DFT-r2SCAN predicts that cubic CoSi₂ (Fm3̄m) (C1 fluorite lattice, fully relaxed shear along [11̄0] on the (111) plane) (remark: not checked against measurements; approximate; only a few wavevectors were tested) has a true stress at the first instability (by a soft phonon) of 6.10 GPa and an engineering shear strain at the first instability of 10.9 %.